| compound | symmetry | case | functional | result |
|---|---|---|---|---|
| CsCl-type AuMg | - | biaxial ε∥ = +1.5%, (001) plane | r²SCAN+SOC | density of states within about 0.2 eV of the Fermi level 0.274 states/eV per atom; mean Fermi velocity 13.44 10⁵ m/s; energy relative to the unstrained cell 0.667 meV/atom; mean in-plane stress, positive in tension 0.431 GPa |
| hexagonal SrCuGe | P-6m2 | - | LDA | density of states within about 0.2 eV of the Fermi level 0.615 states/eV per atom; mean Fermi velocity 4.631 10⁵ m/s |
| NiAlCu2 | I-4m2 | - | vdW-DF | density of states within about 0.2 eV of the Fermi level 0.466 states/eV per atom; mean Fermi velocity 6.660 10⁵ m/s |
| rhombohedral Ta4W | R-3m | uniaxially strained by -3% along [11-20] | SOGGA | density of states within about 0.2 eV of the Fermi level 1.042 states/eV per atom; uniaxial stress, positive in tension -6.402 GPa |
| rhombohedral Ga4Bi3As | R3m | - | r2SCAN | density of states within about 0.2 eV of the Fermi level 0.076 states/eV per atom |
| orthorhombic Co4ZrTaSi4 | Cmmm | biaxial ε∥ = +0.8%, (001) plane | MS-B86bl | density of states within about 0.2 eV of the Fermi level 0.408 states/eV per atom; energy relative to the unstrained cell 2.286 meV/atom; mean in-plane stress, positive in tension 3.628 GPa |
| cubic Ta3Ru | Pm-3n | in the Mo3Ru lattice | HSEsol+SOC | density of states within about 0.2 eV of the Fermi level 0.449 states/eV per atom |
| orthorhombic SrAuZn | Imma | in the SrRhZn lattice | revTPSS | density of states within about 0.2 eV of the Fermi level 0.557 states/eV per atom |
| SrRh4P3 | P4/mmm | - | r2SCAN | density of states within about 0.2 eV of the Fermi level 0.321 states/eV per atom |
| orthorhombic Sc2TaPt3 | Immm | - | r²SCAN+SOC | density of states within about 0.2 eV of the Fermi level 0.493 states/eV per atom |
| tetragonal TiVSi | P4/nmm | uniaxially strained by -2% along [100] | HSEsol | density of states within about 0.2 eV of the Fermi level 0.387 states/eV per atom; energy relative to the unstrained cell -2.101 meV/atom; uniaxial stress, positive in tension 1.389 GPa |
| tetragonal Mo4CuGa | I422 | in the Ta4CuGa lattice | LDA | density of states within about 0.2 eV of the Fermi level 0.729 states/eV per atom |
| hexagonal ZnSc4C2S | P-6m2 | - | vdW-DF-cx | density of states within about 0.2 eV of the Fermi level 0.783 states/eV per atom |
| trigonal BaLaPt2Bi2 | P-3m1 | in the BaLaNi2Bi2 lattice | r2SCAN | density of states within about 0.2 eV of the Fermi level 0.337 states/eV per atom |
| tetragonal Hg5Cu | P4/mmm | - | LAK | density of states within about 0.2 eV of the Fermi level 0.307 states/eV per atom |
| monoclinic AuAg2 | C2/m | biaxial ε∥ = -1.5%, (001) plane | r2SCAN | density of states within about 0.2 eV of the Fermi level 0.243 states/eV per atom; energy relative to the unstrained cell 3.453 meV/atom; mean in-plane stress, positive in tension -2.285 GPa |
| tetragonal VCu3 | I4/mmm | in the VNi3 lattice | r²SCAN+rVV10 | density of states within about 0.2 eV of the Fermi level 0.710 states/eV per atom; mean Fermi velocity 2.383 10⁵ m/s; spin polarisation near the Fermi level 48.98 %; largest spin moment on one atom 1.572 μB |
| tetragonal V2Cr3 | I4/mmm | +1% biaxial strain parallel to (110), zero out-of-plane strain | MS0 | density of states within about 0.2 eV of the Fermi level 0.679 states/eV per atom; energy relative to the unstrained cell 4.077 meV/atom; mean in-plane stress, positive in tension 5.111 GPa |
| rhombohedral B4AlN2As3 | R3m | - | r2SCAN | density of states within about 0.2 eV of the Fermi level 0.039 states/eV per atom |
| tetragonal Pt4Cu | I4/mmm | - | BEEF-vdW | density of states within about 0.2 eV of the Fermi level 1.643 states/eV per atom |
| trigonal TaWS2Se2 | P3m1 | biaxial ε∥ = +1%, (0001) plane | r²SCAN+D3(BJ) | density of states within about 0.2 eV of the Fermi level 0.423 states/eV per atom; energy relative to the unstrained cell 3.149 meV/atom; mean in-plane stress, positive in tension 2.509 GPa |
| tetragonal ZnLaRu2Ge2 | P4mm | - | r2SCAN | density of states within about 0.2 eV of the Fermi level 0.367 states/eV per atom; Drude plasma energy (mean over directions) 2.940 eV; Drude plasma energy (in the basal plane) 3.045 eV; Drude plasma energy (along c) 2.719 eV; resistivity times mean free path, ρλ (mean over directions) 24.75 10⁻¹⁶ Ω m²; resistivity times mean free path, ρλ (in the basal plane) 22.30 10⁻¹⁶ Ω m² |
| InAl2P2Sb | P3m1 | +3.6% biaxial strain in the (0001) plane | vdW-DF2 | density of states within about 0.2 eV of the Fermi level 0.086 states/eV per atom; energy relative to the unstrained cell 21.06 meV/atom; mean in-plane stress, positive in tension 3.296 GPa |
| tetragonal HfIr2Cu | I4/mmm | - | LDA | density of states within about 0.2 eV of the Fermi level 0.709 states/eV per atom; mean Fermi velocity 4.099 10⁵ m/s |
| Ti2Ru3Al | P4/mmm | - | r2SCAN | density of states within about 0.2 eV of the Fermi level 0.422 states/eV per atom |
| BaCu4As2 | Cmmm | -1.2% biaxial strain in the (100) plane | MS-PBEl | density of states within about 0.2 eV of the Fermi level 0.376 states/eV per atom |
| CaLaNiCu | Amm2 | - | MS-B86bl | density of states within about 0.2 eV of the Fermi level 0.747 states/eV per atom; mean Fermi velocity 3.431 10⁵ m/s |
| tetragonal LaCu2Zn2 | I4/mmm | biaxial ε∥ = +2%, (110) plane | r²SCAN+D3(BJ) | density of states within about 0.2 eV of the Fermi level 0.600 states/eV per atom; energy relative to the unstrained cell 1.658 meV/atom; mean in-plane stress, positive in tension 0.736 GPa |
| hexagonal MoAl | P63/mmc | in the TaAl lattice | r2SCAN | density of states within about 0.2 eV of the Fermi level 0.683 states/eV per atom; mean Fermi velocity 5.646 10⁵ m/s |
| hexagonal AlNiP | P-6m2 | in the MgNiP lattice | r2SCAN | density of states within about 0.2 eV of the Fermi level 0.419 states/eV per atom; mean Fermi velocity 7.437 10⁵ m/s; largest spin moment on one atom 0.000 μB |
| orthorhombic Ca2Pt2CoNiP4 | C222 | - | r2SCAN | density of states within about 0.2 eV of the Fermi level 0.398 states/eV per atom; spin polarisation near the Fermi level -13.90 %; largest spin moment on one atom 1.481 μB |
| tetragonal ScZr2MgN | P4/mmm | biaxial ε∥ = +0.8%, (001) plane | HISS | density of states within about 0.2 eV of the Fermi level 0.364 states/eV per atom; energy relative to the unstrained cell 2.233 meV/atom; mean in-plane stress, positive in tension 2.360 GPa |